{"compound": "Cs₂PtSe₂", "space_group": "Immm", "method": "r²SCAN+rVV10 shifted to the HSE06 gap", "refractive index at 589 nm for light polarized along a": 2.97, "index of refraction along b at a wavelength of 589 nm": 2.53, "c-axis refractive index at 589 nm": 2.19}
{"compound": "TaV₄Mo₅", "space_group": "P4/mmm", "method": "r2SCAN meta-GGA", "Ta 5d contribution to N(E_F) in states per eV per Ta atom": 0.37, "V 3d contribution to N(E_F) in states per eV per V atom": 0.62, "Mo 4d contribution to N(E_F) in states per eV per Mo atom": 0.50}
{"compound": "YbMnGe", "space_group": "P-62m", "method": "r2SCAN meta-GGA", "intraband plasma frequency [eV]": 0.93, "Fermi-surface rms average of v_F [×10⁵ m/s]": 0.81, "figure of merit ρ_0λ [×10⁻¹⁶ Ω m²]": 53.8, "smallest principal plasma frequency [eV]": 0.49, "max. plasma freq. [eV]": 1.45, "ρλ product along the best axis [×10⁻¹⁶ Ω m²]": 22.3}
{"compound": "Ni₂InTe₃", "space_group": "P3̄m1", "method": "r²SCAN+rVV10", "ΔE_f [eV/atom]": -0.27}